Computed values

ThCoSb in F-43m, Ni atom occupying a Co lattice site, 1 in 8 / r2SCAN+rVV10 / substitution energy: -0.21 eV
NiAlGe in F-43m, Co atom occupying a Ni lattice site, 1 in 8 / HSE / substitution energy: 0.99 eV